First-principles data

Formula; Symmetry; System; Functional; Remark; ∫(ρ↑ − ρ↓) dV over the atom's Voronoi cell [electrons]
4H-SiC; P63mc; Co on Si's site, 4H polytype, charge 0, spin 1/2, on the hexagonal site of Si, about Cs symmetry, nucleus: Si with 4 C at 1.88 to 1.90 Å, 3.08 Å from the atom with the most spin, mean of 2 alike; DD-PBE0 on HSE06 geometries; may be spin-contaminated; 0.002